We ran rev-vdW-DF2 on an adatom of F on free-standing monolayer PdS2 (pentagonal) (remark: such values missed their lab check) and found that its donor level (+1/0) above Ev is 0.27 eV, its donor level (+1/0) below Ec is 1.02 eV, its vacuum-aligned ε(+1/0) is -5.51 eV, its acceptor level (0/-1) above Ev is 0.73 eV, its acceptor level (0/-1) below Ec is 0.57 eV and its vacuum-aligned ε(0/-1) is -5.05 eV.